Calculated properties

At the PET-MAD-S 1.6 (machine-learned potential) level, PbHgSe2 (R-3m) shows a wavenumber of the lowest-lying optical phonon at the Brillouin zone centre (negative if imaginary) of 47.17 cm⁻¹.
According to Tersoff (force field), Si3C (R3m) (-1.5% uniaxial strain along [1-100]) has a mean atomic volume of 14.3 A^3/atom.